Q: What does DFT (r2SCAN) give for Co at the Σ11 (332)[1-10] symmetric tilt grain boundary in fcc Cu (substituting for Cu 1.1 Å from the boundary plane, one solute atom per 1.20 nm²) (remark: this method missed its lab check)?
A: The segregation energy from a substitutional site in bulk Cu (negative if bound) is 0.06 eV.